MoAs2 (C2/m), (010) surface, 6.6 Å film; LDA; vacuum work function 4.68 eV
BaRh2Zn2 intermetallic (#139), (100) surface, 4.5 Å film; r2SCAN; vacuum work function 3.40 eV
Sc2SbS(11-20) surface (#160), 9.3 Å film; HSE06; vacuum work function 3.85 eV
Ag7Cu3 intermetallic (#123), (101) surface, 8.4 Å film; HSE06; vacuum work function 4.13 eV